Computed values

crystal & symmetry & method & result \\
\hline
Zr2AgC & Cmcm & DFT (r2SCAN) & volume per atom 16.9 Å³ per atom \\
K3Bi3NpS8 & R-3m & r2SCAN+rVV10 & hole effective mass in the ab plane 1.5 m₀ \\
Ru7B3 & P6_3mc & DFT (r2SCAN) & elastic constant C11 479 GPa; elastic constant C12 240 GPa; elastic constant C13 219 GPa; elastic constant C33 499 GPa; elastic constant C44 102 GPa \\
BaTi3(BO3)4 & C2 & r2SCAN+U & K/G 2.68; longitudinal elastic wave velocity (vl) 7.53 km/s; speed of sound (transverse waves) 3.76 km/s; average speed of sound 4.22 km/s; Debye temp. 567 K; amorphous limit of the lattice thermal conductivity 1.7 W m-1 K-1 \\
La3Mn2Sb3O14 & R-3m & r2SCAN+U & abs(CQ) for Sb 200 MHz; max. NQR freq. (Sb) 60.1 MHz \\
Ag2CdGeS4 & I-42m & DFT (r2SCAN) & E(VB) − E(VB−1) 0.00 eV \\
KTl2VSe4 & I-42m & r2SCAN+rVV10 shifted to the HSE06 gap & calculated absorption onset relative to the band gap 0.05 eV; direct optical absorption onset E_onset at 10 μm⁻¹ 2.44 eV; absorption coefficient at 589 nm from direct transitions 0.00 per μm; ideal solar conversion efficiency of a 0.5 micron thick PV cell without phonon-assisted absorption 17.7 % \\
CuInGa4Se8 & P-42m & r2SCAN+rVV10 & elastic constant C11 71.0 GPa; elastic constant C12 47.1 GPa; elastic constant C13 32.0 GPa; elastic constant C33 64.7 GPa; elastic constant C44 30.8 GPa; elastic constant C66 46.8 GPa \\
C9H3N3 & P2_1 & r2SCAN+rVV10 & effective hole mass along a direction 2° from the a axis 3.4 m₀; effective hole mass parallel to b 4.5 m₀; hole mass 2° off the ab-plane normal 9.6 m₀ \\
Tl2NpBr2Cl4 & C2/m & r2SCAN+U & avg. Bader charge (Tl) 0.78 e; avg. Bader charge (Np) 2.28 e; avg. Bader charge (Br) -0.61 e; avg. Bader charge (Cl) -0.66 e \\
Nb2Au & Fmmm & DFT (r2SCAN) & avg. Bader vol. (Nb) 16.4 Å³; avg. Bader vol. (Au) 20.1 Å³ \\
BaLuF5 & C2/c & DFT (r2SCAN) & electron effective mass for density of states calculations 0.58 m₀; effective density of states in the conduction band at room temperature 1.1e+19 per cm³; gap to the next-higher conduction band 0.61 eV; effective mass (holes) 31 m₀; hole density-of-states effective mass 21 m₀; effective density of states in the valence band at room temperature 2.4e+21 per cm³ \\
SrCa12Ag6 & Im-3 & DFT (r2SCAN) & EFG asymmetry (Ag) 0.08 \\
Na5VO4F2 & Amm2 & DFT (r2SCAN) & electron effective mass for density of states calculations 8.3 m₀; effective density of states in the conduction band at room temperature 6e+20 per cm³; gap to the next-higher conduction band 0.00 eV; effective mass (holes) 4.0 m₀; hole density-of-states effective mass 7.1 m₀; effective density of states in the valence band at room temperature 4.7e+20 per cm³ \\
Sc4AuSnC2 & P-6m2 & DFT (r2SCAN) & calculated energy gap 0.00 eV \\
Ca4CuIn & C2/c & DFT (r2SCAN) & ħω_p (intraband, unscreened) 2.45 eV; minimum unscreened ħω_p over polarizations 2.35 eV; lowest-energy plasmon 10.13 eV; Q_LSP (−ε′/ε″) at 633 nm 0.96; solar-weighted absorptance of an optically thick sample 35 %; light transmittance τv of a 10 nm layer 44 % \\